Crystal & Symmetry & System & Functional & Remark & Result \\
\hline
In$_4$GaP$_3$As$_2$(11-20) surface & R3m & 6.2 Å thick film & MACE-MPA-0 (machine-learned potential) & - & surface energy σ 0.51 J/m² \\
MgNiF$_4$ & Cmmm & V$_{F}^{0}$ (next to 1 Mg and 2 Ni), 24 atoms per supercell & DFT-PBE & doubtful & M$_{tot}$ per cell 7 μ_B; maximum site-projected spin moment 1.698 μ_B \\